Computed values

crystal & space group & experiment & functional & isotropic aggregate V$_P$ [km s⁻¹] & polycrystalline transverse sound velocity [km s⁻¹] & Debye temperature derived from elastic moduli [K] \\
\hline
La4Se3S & Pm-3m & - & LDA & 4.520 & 2.319 & 260.1 \\
ZrSeTe & F-43m & - & PBEsol & 3.135 & 1.732 & 189.5 \\
La2CuOsSi6 & Amm2 & - & PBEsol & 5.445 & 3.015 & 384.7 \\
K$_2$SCl$_6$ & Fm$\bar{3}$m, no. 225 & - & PET-OMAD-S (machine-learned potential) & 3.501 & 2.062 & 233.1 \\
Cs$_2$SrCaI$_6$ & Fm$\bar{3}$m, no. 225 & - & PET-MAD-S 1.6 (machine-learned potential) & 2.515 & 1.380 & 124.5 \\
LaPtSb & F$\bar{4}$3m, no. 216 & - & optB88-vdW & 3.661 & 1.790 & 198.2 \\
clausthalite (lead selenide) & - & longitudinal speed of sound = 3200 m/s, or 3.2 km/s (300 K, ultrasonic pulse-echo), transverse speed of sound = 1760 m/s (NaCl type), Debye temperature = 156 K (0 K) & PET-OMAD-S (machine-learned potential) & 3.027 & 1.609 & 175.4 \\
zinc-blende MgSe & F-43m & - & PBEsol & 4.545 & 2.139 & 241.5 \\
Mg$_2$Cd$_2$SeS$_3$ & Pmm2, no. 25 & - & PBEsol & 5.253 & 2.953 & 364.7 \\
Ti$_3$Ta$_6$Mo$_2$W & Immm, no. 71 & - & PBEsol & 4.684 & 2.351 & 306.9 \\
half-Heusler LiCdP & F$\bar{4}$3m, no. 216 & - & PET-OMAD-S (machine-learned potential) & 4.873 & 2.834 & 354.9 \\
In$_2$Al$_2$AsSb$_3$ & Pmm2, no. 25 & - & PBEsol & 4.134 & 2.268 & 242.2 \\